Computed values

scalar-relativistic MP2 gives an isolated Mg⁰–Tc⁰ atom pair (lowest-energy state found, zero impact parameter, as a function of c.m. collision energy) (remark: not checked against measurements; less sure, as one determinant describes the pair poorly) a r_min(E = 100 eV) of 0.987 angstrom and a r_min(E = 300 eV) of 0.728 angstrom.
scalar-relativistic LDA gives an isolated pair of neutral Mo and Re atoms (lowest electronic state found, head-on collision, by centre-of-mass energy) (remark: not checked against measurements; lacks spin-orbit coupling, which matters here) a r_min(E = 1 eV) of 1.602 angstrom, a r_min(E = 3 eV) of 1.566 angstrom, a r_min(E = 10 eV) of 1.481 angstrom, a r_min(E = 30 eV) of 1.345 angstrom and a r_min(E = 100 eV) of 1.144 angstrom.
scalar-relativistic CCSD(T) predicts that an isolated pair of neutral Na and Cs atoms (lowest electronic state found, head-on collision, by centre-of-mass energy) (remark: not checked against measurements; the basis may hold a barely bound electron too tightly) has a r_min(E = 3000 eV) of 0.3513 angstrom.
scalar-relativistic LDA predicts that an isolated Fe⁰–Ni⁰ atom pair (lowest-energy state found, zero impact parameter, as a function of c.m. collision energy) (remark: not checked against measurements) has a r_min(E = 1 eV) of 1.487 angstrom, a r_min(E = 3 eV) of 1.430 angstrom, a r_min(E = 10 eV) of 1.301 angstrom, a r_min(E = 30 eV) of 1.129 angstrom, a r_min(E = 100 eV) of 0.915 angstrom and a r_min(E = 300 eV) of 0.713 angstrom.